First-principles data

ordered Cd0.6Hg0.4S0.8Te0.2 (Imm2, #44), external pressure of 4 GPa by r2SCAN -> longest distance from S to its first shell of neighbours 2.536 Å, change in volume -6.143 %
Cu2Te2S (C2/m), +3% biaxial strain in the (001) plane by r2SCAN -> longest distance from S to its first shell of neighbours 2.511 Å, strain normal to the (001) plane -4.280 %
NbAsS (Immm, #71), uniaxial strain ε = -3% along [001] by PBEsol -> longest distance from S to its first shell of neighbours 2.636 Å, mean transverse strain 1.045 %
germanium disulphide (GeS2) (Fdd2, #43), uniaxial strain ε = +0.8% along [010] by PBEsol -> longest distance from S to its first shell of neighbours 2.240 Å, mean transverse strain -0.090 %
ordered AgInSe1.5S0.5 (Pm, #6), uniaxial strain ε = -1% along [010] by r2SCAN -> longest distance from S to its first shell of neighbours 2.496 Å, mean transverse strain 0.404 %
ordered AgAlSeTe0.5S0.5 (P1, #1), external pressure of 6 GPa by r2SCAN -> longest distance from S to its first shell of neighbours 2.495 Å, change in volume -9.566 %
chalcostibite copper antimony disulphide (Pnma, #62) by HSE06 -> longest distance from S to its first shell of neighbours 2.426 Å
ordered Al2Se1.5S1.5 (Cm, #8), uniaxial strain ε = +1% along [001] by r²SCAN+D3(BJ) -> longest distance from S to its first shell of neighbours 2.373 Å, mean transverse strain -0.243 %
ordered MoSSe0.5Te0.5 (Cm, #8), (100)-plane biaxial strain: -1% by r²SCAN+D3(BJ) -> longest distance from S to its first shell of neighbours 2.412 Å, strain normal to the (100) plane 0.589 %
MoW2S6 (Cm, #8), (001)-plane biaxial strain: +2.4% by r²SCAN+D3(BJ) -> longest distance from S to its first shell of neighbours 2.420 Å, strain normal to the (001) plane -0.703 %
ordered MgS0.25Te0.75 (Cm, #8), (001)-plane biaxial strain: +1% by r2SCAN -> longest distance from S to its first shell of neighbours 2.570 Å, strain normal to the (001) plane -1.180 %
AlAg2AsS4 (P1, #1), (001)-plane biaxial strain: +1.6% by PBEsol -> longest distance from S to its first shell of neighbours 2.669 Å, strain normal to the (001) plane -1.793 %
α-stannous sulfide (Pnma, #62), (100)-plane biaxial strain: +2% by r2SCAN -> longest distance from S to its first shell of neighbours 2.655 Å, strain normal to the (100) plane -1.466 %
Mg6SSe2Te3 (Pm, #6), (100)-plane biaxial strain: -2.4% by r2SCAN -> longest distance from S to its first shell of neighbours 2.508 Å, strain normal to the (100) plane 2.476 %
PtSn2S4Se2 (C2/m, #12), (100)-plane biaxial strain: -0.5% by r²SCAN+D3(BJ) -> longest distance from S to its first shell of neighbours 2.588 Å, strain normal to the (100) plane 0.690 %
InMnAgS3 (P1, #1), (001)-plane biaxial strain: +2% by PBEsol -> longest distance from S to its first shell of neighbours 2.540 Å, strain normal to the (001) plane -2.137 %
Pb2Hg4Se3S3 (P1), +1% biaxial strain in the (001) plane by r2SCAN -> longest distance from S to its first shell of neighbours 3.051 Å
Ta6Te3S (Amm2), -1% uniaxial strain along [010] by r²SCAN+D3(BJ) -> longest distance from S to its first shell of neighbours 2.600 Å, mean transverse strain 0.334 %
NaAgHgGeSSe3 (P1), +1% biaxial strain in the (010) plane by HSE06 -> longest distance from S to its first shell of neighbours 2.691 Å, strain normal to the (010) plane -1.263 %
Cd3Zn3S2Te4 (Cm), +1% biaxial strain in the (001) plane by HSE06 -> longest distance from S to its first shell of neighbours 2.674 Å, strain normal to the (001) plane -0.655 %
AlGaMgSeS2Te (P1, #1), (001)-plane biaxial strain: -1.6% by r2SCAN -> longest distance from S to its first shell of neighbours 2.471 Å, strain normal to the (001) plane 1.987 %
SbNS2Cl6 (Immm, #71), external pressure of 0.5 GPa by HSE06+D3 -> longest distance from S to its first shell of neighbours 1.474 Å, change in volume -4.627 %
Cd2KCsSPo2 (Cm, #8), (001)-plane biaxial strain: +1.2% by HSE06 -> longest distance from S to its first shell of neighbours 2.521 Å, strain normal to the (001) plane -1.126 %
ordered SrGaAlTe0.5S3.5 (Cm, #8) by r2SCAN (remark: doubtful: two programs disagree under PBEsol) -> longest distance from S to its first shell of neighbours 2.302 Å
TeS2 (C2), at 4 GPa by r²SCAN+rVV10 -> longest distance from S to its first shell of neighbours 2.076 Å, change in volume -15.12 %
ordered BiSbS0.5Se0.5Te2 (Cm, #8), uniaxial strain ε = +1% along [001] by r²SCAN+D3(BJ) -> longest distance from S to its first shell of neighbours 2.823 Å, mean transverse strain -0.329 %
ordered CuGaSe1.5S0.5 (C2, #5), external pressure of 3 GPa by HSE06 -> longest distance from S to its first shell of neighbours 2.292 Å, change in volume -3.909 %
Se5S3 (P1, #1), external pressure of 8 GPa by HSE06+D3 -> longest distance from S to its first shell of neighbours 2.267 Å, change in volume -30.40 %
Sr2H4SeS3 (Cm, #8), uniaxial strain ε = -3% along [001] by r²SCAN+D3(BJ) -> longest distance from S to its first shell of neighbours 1.342 Å, mean transverse strain 1.195 %
Mo2WS4Te2 (Cm, #8), uniaxial strain ε = +1% along [010] by rVV10 -> longest distance from S to its first shell of neighbours 2.465 Å, mean transverse strain -0.250 %
dialuminum trisulfide (Al2S3) (C2/m, #12), (001)-plane biaxial strain: -3% by r²SCAN+D3(BJ) -> longest distance from S to its first shell of neighbours 2.295 Å, strain normal to the (001) plane 1.594 %
KSbS2 (C2/c), -1.5% uniaxial strain along [010] by r2SCAN -> longest distance from S to its first shell of neighbours 2.773 Å, mean transverse strain 0.339 %